DFT results

When the δ′-Ti2N (001) surface (space group I41/amd, no. 141) (6.7 Å film) is calculated with DFT-LDA, the work function is 3.74 eV.

When the VSiC2 (11-20) surface (space group R3m, no. 160) (6.2 Å film) is calculated with DFT (PBEsol), the work function is 4.57 eV.

Experimentally, NiSi2 (Fm-3m) has a work function of 5.03 eV. When the CaF2-type NiSi2 (111) surface (6.2 Å film) is calculated with DFT (PBE), the work function is 4.51 eV.

We ran DFT (PBE) on the orthorhombic TiNiSi (001) surface (space group Pnma, no. 62) (10.5 Å film) and found that its work function is 3.90 eV.

We ran DFT (r2SCAN) on a sheet of NbMoS4 (space group Cm) (2 layers) and found that its work function is 6.23 eV.

We ran DFT-LDA on the (001) surface of RuSbS (space group P21/c) (11.5 Å film) and found that its work function is 4.89 eV.

When a 2D sheet of HfSeTe (space group P3m1, no. 156) (2 layers) is calculated with PBE+D3(BJ), the work function is 4.86 eV.

When the AlB2-type MoB2 (10-11) surface (10.2 Å film) is calculated with DFT (r2SCAN), the work function is 4.94 eV.

Measurements on Co (fcc, Fm-3m) find a work function of 5 eV. When the fcc Co (110) surface (8.6 Å film) is calculated with DFT (PBEsol), the work function is 4.56 eV.

We ran DFT (PBE) on the FeCoSi4 (11-20) surface (space group R-3m, no. 166) (5.7 Å film) (remark: doubtful) and found that its work function is 4.80 eV.

When the L11 NiCu (10-10) surface (space group R-3m, no. 166) (5.6 Å film) is calculated with DFT (PBEsol), the work function is 4.93 eV.

When the ZrPtGe2 (100) surface (space group Pmn21, no. 31) (4.1 Å film) is calculated with DFT-LDA, the work function is 4.56 eV.

When the (101) surface of MnSn2 (space group I4/mcm) (8.2 Å film) is calculated with DFT (r2SCAN) (remark: doubtful), the work function is 4.33 eV.

Experiment gives the (001) surface of Mo (Im-3m) a work function of 4.5 eV (single crystal, (001) face, thermionic emission). We ran DFT-LDA on the Mo (001) surface (6.3 Å film) and found that its work function is 4.17 eV.

When a 2D sheet of PdTa2S3TeSe2 is calculated with AM05 (remark: doubtful), the work function is 5.25 eV.

We ran DFT (PBE) on the MnS2 (001) surface (space group Pa-3, no. 205) (5.4 Å film) (remark: doubtful) and found that its work function is 4.31 eV.

When V_Br^0 in a sheet of Ca2CuO2Br2 (28-atom cell) is calculated with DFT (PBE) (remark: doubtful), the work function is 4.66 eV.

We ran DFT (PBE) on the (110) surface of V2N (space group I41/amd) (7.0 Å film) and found that its work function is 3.55 eV.

We ran DFT (r2SCAN) on the TiVGe2Si2 (100) surface (space group C2, no. 5) (8.3 Å film) and found that its work function is 4.31 eV.

When the L21 LuCu2In (110) surface (7.0 Å film) is calculated with DFT (PBE), the work function is 3.92 eV.

We ran DFT (PBE) on the Sr2CuO4 (001) surface (space group I4/mmm, no. 139) (12.4 Å film) and found that its work function is 3.82 eV.

We ran DFT (PBE) on the CsCl-type FeCo (110) surface (12.1 Å film) and found that its work function is 4.83 eV.

When a film, in (100) orientation, of IrPtSi2 (about 7 Å thick (on the ordered crystal's own axes), with Co for the outermost Ir) is calculated with DFT-LDA, the work function is 4.91 eV.

We ran DFT (PBEsol) on the (001) surface of RhSi (space group P21/c) (5.1 Å film) and found that its work function is 4.87 eV.

When the (11-20) surface of TiNiSi4 (space group R-3m) (3.7 Å film) is calculated with DFT (PBE), the work function is 4.31 eV.

When a film, in (110) orientation, of Cu (about 9 Å thick, with Au for the outermost Cu) is calculated with DFT (r2SCAN), the work function is 4.80 eV.

When the PdAuSn2 (11-20) surface (space group P-3m1, no. 164) (8.3 Å film) is calculated with DFT (PBE), the work function is 4.46 eV.

We ran DFT (PBEsol) on the Cu3Ti-type Cu3Sn (100) surface (4.3 Å film) and found that its work function is 4.62 eV.

When the InAl2BSb4 (11-20) surface (space group R3m, no. 160) (6.3 Å film) is calculated with DFT-LDA, the work function is 4.64 eV.

We ran DFT (PBE) on a film, in (101) orientation, of MnFe (about 8 Å thick ({111} on the underlying cubic axes), with Pt for the outermost Mn) (remark: doubtful: the cells may be in different spin or electronic states, so their differences needn't come from the stated change) and found that its work function is 5.18 eV.

We ran DFT (r2SCAN) on a film, in (010) orientation, of FeSb2 (about 13 Å thick, with Sn for the outermost Sb) (remark: doubtful) and found that its work function is 4.11 eV.

We ran DFT (PBE) on the ThCr2Si2-type SrCo2P2 (101) surface (3.5 Å film) and found that its work function is 4.49 eV.